4H-SiC (P63mc) doped with 7.6×10²⁰ cm⁻³ Al (1.56% of the Si sublattice), periodic array of neutral dopants, site beside 4 C (hexagonal), at the undoped r2SCAN lattice, site symmetry 3m, no spin-orbit coupling
functional: TASK on r2SCAN geometries
remark: the same calculation in HSE06 missed its lab check; another form is close in energy, and other methods may prefer it
rigid-band optical mass of the undoped host at the same hole density: 1.05 m₀
bare plasma energy for the same number of holes in the rigid bands of the undoped host: 0.999 eV